Simulation summary

PBEsol on r2SCAN geometries predicts that K diffusion via vacancies in zirconium boride [#191] (substituting for Zr, as a complex with a vacant Zr site) (remark: not checked against measurements; may not be converged with the cell's size) has an E_b(solute–vacancy), with E_b > 0 for attraction of -0.33 eV.
RPBE on r2SCAN geometries predicts that Zn diffusion via vacancies in hafnium monocarbide [#225] (substituting for Hf, as a complex with a vacant Hf site) (remark: not checked against measurements) has an E_b(solute–vacancy), with E_b > 0 for attraction of 2.53 eV.
RPBE on r2SCAN geometries gives Bi diffusion via vacancies in vanadium mononitride [#187] (V-site substitutional–vacancy pair, vacancy also on the V site) (remark: not checked against measurements; a structure wasn't relaxed in its final electronic state) an E_b(solute–vacancy), with E_b > 0 for attraction of 1.10 eV.
optB86b-vdW on r2SCAN geometries gives K diffusion via vacancies in tantalum disilicide [#180] (substituting for Si, as a complex with a vacant Si site) (remark: not checked against measurements) an E_b(solute–vacancy), with E_b > 0 for attraction of 1.88 eV.
r2SCAN meta-GGA predicts that Nb diffusion via vacancies in titanium monosilicide [#62] (substituting for Ti, with an Ti vacancy partner, cell setting b < c < a) (remark: not checked against measurements) has an E_b(solute–vacancy), with E_b > 0 for attraction of 0.11 eV.
r2SCAN meta-GGA gives Be migration by the vacancy mechanism in TiC [Fm-3m] (on Ti's site, paired with a vacancy of Ti) (remark: not checked against measurements) an E_b(solute–vacancy), with E_b > 0 for attraction of 1.34 eV.
optB86b-vdW on r2SCAN geometries gives Ir diffusion via vacancies in zirconium disilicide [#63] (substitutional on the Si site, bound to V_Si, lattice parameters c < a < b) (remark: not checked against measurements) an E_b(solute–vacancy), with E_b > 0 for attraction of -0.22 eV.
RPBE on r2SCAN geometries predicts that K diffusion via vacancies in tungsten monocarbide [#187] (substituting for W, as a complex with a vacant W site) (remark: not checked against measurements; may not be converged with the cell's size) has an E_b(solute–vacancy), with E_b > 0 for attraction of 2.90 eV.